- reaction Ta(Cp)* → Ta* + (Cp)* on N-terminated ε-TaN(10-11): r2SCAN+rVV10//rev-vdW-DF2 (remark: the same calculation in rev-vdW-DF2 missed its lab check; the saddle has no imaginary mode on a rigid slab) activation energy from the adsorbed reactant 3.12 eV
- reaction Ti(CH3CH(CH3)O)2(NH3)* → Ti(CH3CH(CH3)O)(NH3)* + CH3CH(CH3)O* on N/Ti-terminated TiN(100): rev-vdW-DF2 (remark: this method missed its lab check) activation energy from the adsorbed reactant 1.47 eV
- Al(CH$_{3}$)$_{3}$Cl* → Al(CH$_{3}$)$_{3}$* + Cl* on Cu(111): r2SCAN+rVV10//rev-vdW-DF2 (remark: the same calculation in rev-vdW-DF2 missed its lab check; only an estimate, as no saddle converged) activation energy from the adsorbed reactant 0.21 eV
- BH$_{2}$F* → BHF* + H* on Mo(321): RPBE//rev-vdW-DF2 activation energy from the adsorbed reactant 0.13 eV, transition-state energy relative to the gas-phase reactant -1.26 eV
- RhO$_{2}$* → RhO* + O* on Rh(111): rev-vdW-DF2 (remark: this method missed its lab check) activation energy from the adsorbed reactant 0.24 eV
- the reaction Al(C2H5)2F* → Al(C2H5)F* + C2H5* on Al-terminated Al3Ta(110): r2SCAN+rVV10//rev-vdW-DF2 (remark: the same calculation in rev-vdW-DF2 missed its lab check; the top lies below the separated reactants or products) activation energy from the adsorbed reactant 0.09 eV, transition-state energy relative to the gas-phase reactant -1.91 eV
- PtSi(011) surface reaction cyclo[CH(SiCl$_{3}$)CHCHCHCH]* → cyclo[CH(SiCl$_{2}$)CHCHCHCH]* + Cl* (silicon termination, unit cell with b < a < c): optB88-vdW//rev-vdW-DF2 (remark: the same calculation in rev-vdW-DF2 missed its lab check) activation energy from the adsorbed reactant 1.10 eV, transition-state energy relative to the gas-phase reactant -1.10 eV
- surface reaction OH(ads) → H(ads) + O(ads) on Al-terminated θ-CuAl$_{2}$(001): r2SCAN+rVV10//rev-vdW-DF2 (remark: the same calculation in rev-vdW-DF2 missed its lab check) activation energy from the adsorbed reactant 0.89 eV